We ran DFT-r2SCAN on GaAs [F$\bar{4}$3m] (uniaxial strain ⊥ (111), zero transverse strain) (remark: past the first instability in r2SCAN) and found that its strain energy (at 15% tensile strain) is 177.1 meV/atom, its strain energy (at 16.5% tensile strain) is 204.2 meV/atom and its strain energy (at 18% tensile strain) is 230.5 meV/atom.
When Si$_{3}$N$_{4}$ [P6$_{3}$/m] (β-Si$_{3}$N$_{4}$ type, under purely uniaxial compressive stress along [0001]) is calculated with DFT-r2SCAN, the strain energy (at 0.8% compressive strain) is 1.1 meV/atom, the strain energy (at 2% compressive strain) is 7.2 meV/atom, the strain energy (at 4% compressive strain) is 30.0 meV/atom, the strain energy (at 6% compressive strain) is 70.1 meV/atom, the strain energy (at 8% compressive strain) is 129.7 meV/atom and the strain energy (at 10% compressive strain) is 210.9 meV/atom.
We ran DFT-r2SCAN on C [Fd$\bar{3}$m] (fully relaxed (110)[1$\bar{1}$0] shear deformation) and found that its strain energy (at 40.2% shear strain) is 1277.9 meV/atom, its strain energy (at 42% shear strain) is 1371.0 meV/atom and its strain energy (at 45.5% shear strain) is 1553.5 meV/atom.
When Ta [Im$\bar{3}$m] (under hydrostatic tension) is calculated with DFT-r2SCAN (remark: past the first instability in r2SCAN), the strain energy (at 8% mean linear strain) is 535.2 meV/atom, the strain energy (at 10% mean linear strain) is 794.6 meV/atom, the strain energy (at 12% mean linear strain) is 1087.3 meV/atom, the strain energy (at 14% mean linear strain) is 1406.7 meV/atom, the strain energy (at 16% mean linear strain) is 1746.6 meV/atom and the strain energy (at 18% mean linear strain) is 2101.6 meV/atom.
We ran DFT-r2SCAN on SiO$_{2}$ [P3$_{1}$21] (α-quartz phase, sheared on the (01$\bar{1}$1) plane in the [$\bar{1}$2$\bar{1}$$\bar{3}$] direction, remaining stresses relaxed to zero) (remark: the indices depend on the axes' setting, which may be turned 180° about c from the usual one) and found that its strain energy (at 21% shear strain) is 55.6 meV/atom, its strain energy (at 24.5% shear strain) is 77.5 meV/atom, its strain energy (at 28% shear strain) is 104.4 meV/atom, its strain energy (at 31.5% shear strain) is 136.4 meV/atom, its strain energy (at 35% shear strain) is 173.6 meV/atom and its strain energy (at 38.5% shear strain) is 216.0 meV/atom.
When AlN [P6$_{3}$mc] (WZ, [10$\bar{1}$1] tension, other σ$_{ij}$ = 0) is calculated with DFT-r2SCAN, the strain energy (at 1% tensile strain) is 1.0 meV/atom, the strain energy (at 2.5% tensile strain) is 6.3 meV/atom, the strain energy (at 5% tensile strain) is 25.0 meV/atom, the strain energy (at 7.5% tensile strain) is 55.4 meV/atom, the strain energy (at 10% tensile strain) is 96.6 meV/atom and the strain energy (at 12.5% tensile strain) is 147.2 meV/atom.
When Al$_{2}$O$_{3}$ [R$\bar{3}$c] (α-Al2O3 structure type, compressed along [2$\bar{1}$$\bar{1}$0] under uniaxial stress conditions) is calculated with DFT-r2SCAN, the strain energy (at 12% compressive strain) is 168.2 meV/atom, the strain energy (at 13% compressive strain) is 194.5 meV/atom and the strain energy (at 14% compressive strain) is 219.1 meV/atom.
When an ordered alloy with Ga on 1 of 16 Si sites in Si [Fd-3m] (neutral Si15Ga cell of symmetry F-43m, in tension along [111], other stresses relaxed) is calculated with DFT-r2SCAN, the strain energy (at 1% tensile strain) is 0.9 meV/atom, the strain energy (at 2.5% tensile strain) is 5.5 meV/atom, the strain energy (at 5% tensile strain) is 22.5 meV/atom, the strain energy (at 7.5% tensile strain) is 51.2 meV/atom, the strain energy (at 10% tensile strain) is 90.9 meV/atom and the strain energy (at 12.5% tensile strain) is 140.1 meV/atom.
We ran DFT-r2SCAN on TaN [P-6m2] (WC-type structure, in compression along [0001], other stresses relaxed) and found that its strain energy (at 0.8% compressive strain) is 1.8 meV/atom, its strain energy (at 2% compressive strain) is 11.4 meV/atom, its strain energy (at 4% compressive strain) is 47.2 meV/atom, its strain energy (at 6% compressive strain) is 110.4 meV/atom, its strain energy (at 8% compressive strain) is 204.6 meV/atom and its strain energy (at 10% compressive strain) is 333.5 meV/atom.
When WSi$_{2}$ [I4/mmm] (C11b structure, (010)[100] shear, all other stress components relaxed) is calculated with DFT-r2SCAN (remark: past the first instability in r2SCAN), the strain energy (at 17.5% shear strain) is 255.2 meV/atom, the strain energy (at 21% shear strain) is 354.0 meV/atom, the strain energy (at 24.5% shear strain) is 461.8 meV/atom, the strain energy (at 28% shear strain) is 575.9 meV/atom, the strain energy (at 29.8% shear strain) is 633.6 meV/atom and the strain energy (at 31.5% shear strain) is 700.8 meV/atom.
When an ordered alloy with Sc substituting for 1 of 2 Ga atoms in GaN [P6$_{3}$mc] (wurtzite, charge-neutral GaScN$_{2}$ supercell, space group P3m1, Sc occupying entire (0001) planes, uniaxial tension along [0001], other stress components relaxed) is calculated with DFT-r2SCAN, the strain energy (at 1% tensile strain) is 0.6 meV/atom, the strain energy (at 2.5% tensile strain) is 3.7 meV/atom, the strain energy (at 5% tensile strain) is 15.6 meV/atom, the strain energy (at 7.5% tensile strain) is 36.7 meV/atom, the strain energy (at 10% tensile strain) is 67.1 meV/atom and the strain energy (at 12.5% tensile strain) is 105.8 meV/atom.
We ran DFT-r2SCAN on In [I4/mmm] (body-centred tetragonal structure, in tension along [001], other stresses relaxed) (remark: in r2SCAN the structure is unstable, or nearly so, even before it's strained) and found that its strain energy (at 1% tensile strain) is 0.1 meV/atom, its strain energy (at 2.5% tensile strain) is 0.6 meV/atom, its strain energy (at 5% tensile strain) is 2.8 meV/atom, its strain energy (at 7.5% tensile strain) is 6.6 meV/atom, its strain energy (at 10% tensile strain) is 12.0 meV/atom and its strain energy (at 12.5% tensile strain) is 19.3 meV/atom.
We ran DFT-r2SCAN on Rh [Fm-3m] (in tension along [210], other stresses relaxed) and found that its strain energy (at 1% tensile strain) is 1.6 meV/atom, its strain energy (at 2.5% tensile strain) is 9.7 meV/atom, its strain energy (at 5% tensile strain) is 35.9 meV/atom, its strain energy (at 7.5% tensile strain) is 73.7 meV/atom, its strain energy (at 8.8% tensile strain) is 95.2 meV/atom and its strain energy (at 10% tensile strain) is 117.1 meV/atom.
We ran DFT-PBEsol on Co [P6$_{3}$/mmc] ([0001] compression with full transverse and shear relaxation) and found that its strain energy (at 12% compressive strain) is 220.9 meV/atom, its strain energy (at 14% compressive strain) is 296.6 meV/atom, its strain energy (at 16% compressive strain) is 380.0 meV/atom, its strain energy (at 17% compressive strain) is 423.0 meV/atom and its strain energy (at 18% compressive strain) is 465.4 meV/atom.
When Ru [P6$_{3}$/mmc] (stretched equally in all directions within (10$\bar{1}$0), thickness unconstrained) is calculated with DFT-r2SCAN (remark: past the first instability in r2SCAN), the strain energy (at 6% biaxial strain) is 179.2 meV/atom, the strain energy (at 8% biaxial strain) is 299.5 meV/atom, the strain energy (at 10% biaxial strain) is 438.5 meV/atom, the strain energy (at 12% biaxial strain) is 590.0 meV/atom, the strain energy (at 13% biaxial strain) is 669.8 meV/atom and the strain energy (at 14% biaxial strain) is 746.6 meV/atom.
When LiNbO$_{3}$ [R3c] (structure type LiNbO$_{3}$, equal biaxial tensile strain parallel to (0001), stress-free along the normal) is calculated with DFT-r2SCAN, the strain energy (at 0.8% biaxial strain) is 0.8 meV/atom, the strain energy (at 2% biaxial strain) is 5.2 meV/atom and the strain energy (at 4% biaxial strain) is 20.5 meV/atom.